Computed values

We ran MACE-MPA-0 (machine-learned potential) on TaTiWC3 (Imm2) and found that its formation energy is -0.6 eV/atom.
We ran GLLB-SC on ScGe<sub>2</sub>SbS<sub>5</sub> (P3m1) and found that its theoretical band gap is 1.2 eV.